First-principles data

compound & space group & system & theory & remark & result \\
\hline
B2 CoGa & - & Zr_Co defect, site fraction 1/16 & DFT (PBEsol) & - & unit-cell parameter a 2.881 Å; ⟨dNN⟩ (dopant site, 8-fold coordination) 2.663 Å; volume change per atom 4.401 % \\
Sr3Al2SnGe & Imm2 & (100) surface, 6.5 Å film & HSE06 hybrid DFT & doubtful: it includes the strain energy of another functional's geometry & surface energy γ 0.89 J m-2 \\
AgAuTe & C2/m & Ca_Ag defect, site fraction 1/8 & DFT (PBEsol) & - & DOS near EF (about ±0.4 eV) 0.123 states/eV per atom \\
Ti3MoNi2 & P4/mmm & (1 1 0) face, 4.4 Å thick film & DFT (PBEsol) & doubtful & DOS near EF (about ±0.2 eV) 1.145 states/eV per atom \\
In3GaAl4N8 & P3m1 & V_N^× defect (site 4 of 8), 48-atom supercell & r²SCAN+rVV10 & - & net spin magnetic moment per cell 1 μB; highest spin moment of any atom 0.066 μB \\
La2AsSb & P6_3/mmc & (11-20) face, 8.8 Å thick film & r2SCAN meta-GGA & - & IP 3.50 eV \\
In5Al3Sb8 & Pm & V_In^× defect (site 4 of 5), 32-atom cell, μi = μi(pure element) & DFT-LDA & doubtful: it includes the strain energy of another functional's geometry & defect formation energy 2.60 eV \\
HfNbIn & I4mm & (1 1 0) face, 22.6 Å thick film & HSE06 hybrid DFT & - & work function 4.50 eV \\
TlCu3Se2 & - & film with its surfaces parallel to the (100) planes, around 14 angstroms thick, outermost selenium swapped out for sulfur & HSE12s & - & computed minimum vertical band gap 1.128 eV \\
Ca4Ag2BiSbS8 & C2/m & - & DFT-LDA & - & hole effective mass (harmonic mean over directions) 0.511 m_e \\
palmierite-type Sr3V2O8 & - & Rb_Sr defect (6-fold site), site fraction 1/12 & r2SCAN meta-GGA & - & unit-cell parameter a 5.630 Å; lattice parameter c 20.22 Å; ⟨dNN⟩ (dopant site, 6-fold coordination) 2.770 Å; volume change per atom 1.235 % \\
Na3CrO4 & I-42m & (100) surface, 7.5 Å film & PET-OMat-S (machine-learned potential) & - & surface energy γ 0.67 J m-2 \\